Calculated properties

* monoclinic Ag8Hg3RhSn4Se16 [Cm]: DFT-r2SCAN formation energy from the elements -0.26 eV atom⁻¹
* cubic Mo26Au [Im-3m], spin-paired calculation: DFT-r2SCAN formation energy from the elements 0.06 eV atom⁻¹
* monoclinic HgHfS2 [P2/m]: vdW-DF3-opt2 formation energy from the elements -1.20 eV atom⁻¹
* monoclinic MgNiSi2O6 [C2/c]: DFT-r2SCAN formation energy from the elements -2.67 eV atom⁻¹